{"compound": "3C-SiC", "space_group": "F-43m", "system": "Gd_Si center", "method": "HSE", "remark": "not checked against measurements", "PL band width W(300 K) for electron capture by the 0 state [eV]": 0.52}